Simulation summary

LaCrS3 (R-3, No. 148) by r²SCAN → volume 20 Å³/atom
Au5Cu3 (I4mm) by r²SCAN → volume 15 Å³/atom
NiCuAl2 (Imm2, No. 44) by r²SCAN → volume 13 Å³/atom
CaSn2S3 (P-3m1), at 3 GPa by r²SCAN → volume 23 Å³/atom
BaAl2Sn2O8 (P-3, No. 147) by PBEsol → volume 17 Å³/atom
Au2In2Sb (P3m1), at 2 GPa by r²SCAN → volume 24 Å³/atom
La4AsS7 (P-4m2, No. 115) by HSE06 → volume 23 Å³/atom
EuCu2Al (R-3m, No. 166) by HSE12s → volume 22 Å³/atom